First-principles data

Ca2RhPt3Si4 (space group P-4m2), neutral calcium-on-platinum antisite defect (4-fold site), supercell of 40 atoms
functional: hybrid DFT (HSE06)
electronic density of states near the Fermi level (within about 0.4 eV): 0.329 states/eV per atom

Pt2Si (diplatinum silicide) (space group I4/mmm), rhodium at the silicon position, 1 in every 8 substituted
functional: DFT (r2SCAN)
electronic density of states near the Fermi level (within about 0.4 eV): 0.429 states/eV per atom